Simulation summary

At the DFT (r2SCAN) level, GdNi3Be2 in P6/mmm shows a bulk modulus B_0 of 142 GPa.

At the DFT (r2SCAN) level, KGdZr4S6 in P-3m1 shows a bulk modulus B_0 of 90 GPa.